Simulation summary

[r2SCAN+D3(BJ)-ATM] germanium tetrabromide (I-42m): hole conductivity effective mass (directional harmonic mean) = 1.701 mₑ